Calculated properties

RhTe₂ in P-3m1, no. 164, lattice fixed to that of CoTe₂ / LDA+SOC / theoretical bandgap: 0.00 eV [measured: unstrained RhTe2 (phase not stated): band gap 0 eV (a metal, no gap)]
ordered Cd₀.₈Zn₀.₂Se in I-4m2, no. 119, [001] axis strained by +1.6%, remaining dimensions unchanged / mBJ / electron effective mass m*: 0.17 m₀